Computed values

compound  space group  theory  result
CdF8Li2Pb  Cmmm, no. 65  DFT (r2SCAN)  electron mass parallel to the b-axis 0.68 mₑ; effective electron mass in the c direction 1.2 mₑ; effective electron mass in the a direction 1.4 mₑ
RhNb3Te6  P6322  DFT (r2SCAN)  imaginary part of the interband dielectric function at 0.5 eV 27; imaginary part of the interband dielectric function at 0.75 eV 22; imaginary part of the interband dielectric function at 1 eV 17; imaginary part of the interband dielectric function at 1.25 eV 20; imaginary part of the interband dielectric function at 1.5 eV 15; imaginary part of the interband dielectric function at 2 eV 12
AcCu2GaS4  I222, no. 23  DFT (r2SCAN)  effective electron mass in the c direction 0.45 mₑ; electron mass parallel to the b-axis 0.47 mₑ; effective electron mass in the a direction 0.51 mₑ
AlKO7P2  P21/c, no. 14  DFT (r2SCAN)  bulk modulus divided by modulus of rigidity 1.36; longitudinal speed of sound 6.89 km/s; shear wave velocity 4.20 km/s; Debye velocity 4.64 km/s; TD 596 K; minimum lattice thermal conductivity 1.6 W/m·K